First-principles data

NbTaCu6Te8 (001) surface (P-4m2, No. 115) by the study of adsorption in HSE06 (starting from r2SCAN+rVV10's structures) (remark: on one of two sides that nearly tie) => ΔE_O* (HSE06) 1.53 eV, ΔE_S* (HSE06) 0.59 eV, difference in adsorption energies (O minus S) at the HSE06 level 0.94 eV
CuGeAsS (R3m, No. 160) by HSE06 => computed bandgap energy 0.4 eV
BeMgSi2P4 (I-4, No. 82) by HSE06 => computed minimum direct band gap 1.97 eV
L12 Pd3Fe (Pm-3m, No. 221) by r²SCAN => shear modulus 73 GPa, Young's modulus (Y) 195 GPa
Ti6CN3 (P21/m, No. 11) by r²SCAN => bulk elastic modulus 214 GPa
Y2Ni12Si7 (P-6) by RPBE => RPBE-calculated hydrogen adsorption energy ΔE_H* -0.69 eV, ΔE_ads(CH3) at the RPBE level 0.28 eV, H adsorption energy minus CH3 adsorption energy (RPBE) -0.97 eV
InZnAgTe3 (C2221, No. 20) by r2SCAN+rVV10 => cell volume per atom 32 Å^3/atom
SnDySbO6 (P312, No. 149), Ga substituting for Sn (GaSn) by the study of a defect in HSE06 (with r2SCAN's lattice and size correction) (remark: 4f levels left out) => donor ionisation energy EC − ED calculated with HSE06 4.15 eV, defect acceptor ionization energy EA − EV calculated with HSE06 1.05 eV, distance of the deepest charge transition level from the closer band edge, calculated with HSE06 1.05 eV
InP3O9 (P-1, No. 2) by a search for surface states (r2SCAN) (remark: may differ on a face or cut of like energy) => computed total in-gap energy width of surface states 3.07 eV, computed intrusion of filled surface bands into the bulk gap 1.65 eV, computed band gap narrowing due to unoccupied surface states 1.42 eV
AlMg14CuO16 (Pmmm, No. 47) by r²SCAN => ε∞ (r2SCAN) 3.19
GaLiS2 (010) surface (Pna21, No. 33) by r2SCAN+rVV10 => surface energy 0.6 J/m²
RuAg24P23S24 (Cm, No. 8) by HSE06 => computed bandgap energy 0.6 eV
Al2MgLa3 (P4/mmm, No. 123) by r²SCAN => cell volume per atom 29 Å^3/atom
MgCr2S4 (Fd-3m) by HSE06 => computed bandgap energy 2.4 eV
Gd3GaO6 (Cmc21), neutral Ga vacancy by r²SCAN => vacancy-induced change in total magnetic moment 1 Bohr magnetons
L12 Ni3Co (110) surface by r²SCAN => work function Φ 4.5 eV
Mn2ZnSe4 (Fd-3m, No. 227) by r2SCAN, harmonic => min. optical phonon freq. at Γ (DFT-r2SCAN, neg. if imag.) 72 cm⁻¹, highest q = 0 phonon frequency from the analytic part of the r2SCAN dynamical matrix 258 cm⁻¹, DFT (r2SCAN) frequency of the lowest-lying period-doubling lattice mode (imaginary taken as negative) 44 cm⁻¹, largest imaginary phonon frequency (r2SCAN, given as negative, 0 if none) 0 cm⁻¹, maximum phonon frequency (r2SCAN) 258 cm⁻¹, mode-averaged phonon frequency ω_avg from the r2SCAN meta-GGA 147 cm⁻¹
Zr3HfC4 (100) surface (Pm-3m, No. 221) by r²SCAN => surface energy 1.8 J/m²
MnCoBi2O6 (111) surface (C2/c, No. 15) by r2SCAN+U => E_ads(CO) on a metal or metalloid ion -0.65 eV
TaAgCa2O6 (P21/m, No. 11), Mg substituting for Ag (MgAg) by r2SCAN, against HSE06's band edges => donor ionisation energy (EC − ED) 0.83 eV, acceptor level position above Ev 0.89 eV, energy separation between the deepest defect level and the nearest band edge 0.83 eV
Bi2SiO5 (Cmc21, No. 36) by r²SCAN => high-frequency dielectric constant ε∞ 4.56, frequency of the lowest-lying optic mode at the zone centre 54 cm⁻¹, highest zone-centre vibrational frequency including the LO shift 1076 cm⁻¹
In2BiTe3 (Immm, No. 71) by RPBE (remark: on (001)) => EDL capacitance calculated with the RPBE functional 16.1 μF/cm², zero-charge potential calculated with the RPBE functional -0.52 V
Cd4CaTe5 (11-21) surface (P3m1, No. 156) by r2SCAN+rVV10 => surface energy 0.4 J/m²
BaAl2Ge2 (I4/mmm), (001) surface by r²SCAN => work function Φ 1.4 eV